Calculated properties

cubic Nb1 Ta4 Ti1 [No. 216], at the lattice parameters of TiNbCr4 | HSE06 | density of states within about 0.2 eV of the Fermi level: 0.654 states/eV per atom
monoclinic N3 Ti2 Zr2 [No. 12], at the lattice parameters of Ti2V2N3 | r²SCAN | density of states within about 0.2 eV of the Fermi level: 0.346 states/eV per atom
NbMoPtAl5 [Pmm2] | r²SCAN | density of states within about 0.2 eV of the Fermi level: 0.404 states/eV per atom
A15 V3Si [Pm-3n], +1.6% uniaxial strain along [111], other dimensions held | AM05 | density of states within about 0.2 eV of the Fermi level: 1.520 states/eV per atom | energy relative to the unstrained cell: 2.419 meV/atom | uniaxial stress, positive in tension: 4.328 GPa
rock-salt TaC [Fm-3m], -1.5% biaxial strain in the (110) plane | MS-PBEl | density of states within about 0.2 eV of the Fermi level: 0.298 states/eV per atom | mean Fermi velocity: 9.907 10⁵ m/s | energy relative to the unstrained cell: 10.37 meV/atom | mean in-plane stress, positive in tension: -10.47 GPa
tetragonal Cu1 Rh1 [No. 99], at the lattice parameters of PtCu | HSE06 | density of states within about 0.2 eV of the Fermi level: 0.844 states/eV per atom
Si4C3Ge [P-43m], +1% biaxial strain in the (001) plane, other dimensions held | TPSS | density of states within about 0.2 eV of the Fermi level: 0.133 states/eV per atom
monoclinic S3 Se1 Sn1 Ti1 [No. 6], under 8 GPa pressure | LDA | density of states within about 0.2 eV of the Fermi level: 0.260 states/eV per atom
tetragonal Cu2 Ir1 Pt1 [No. 99], at the lattice parameters of IrNiCu2 | HSE06 | density of states within about 0.2 eV of the Fermi level: 0.538 states/eV per atom | mean Fermi velocity: 5.392 10⁵ m/s
tetragonal Ge1 Ti1 Zr1 [No. 139] | MS-PBEl | density of states within about 0.2 eV of the Fermi level: 0.954 states/eV per atom
cubic Fe1 Ga1 Mn2 [No. 216], (001)-plane biaxial strain: -2% | revTPSS | density of states within about 0.2 eV of the Fermi level: 1.056 states/eV per atom | mean Fermi velocity: 1.580 10⁵ m/s | spin polarisation near the Fermi level: 12.76 % | largest spin moment on one atom: 2.903 μB
cubic Mn3 V1 [No. 221] | AM05+SOC | density of states within about 0.2 eV of the Fermi level: 1.528 states/eV per atom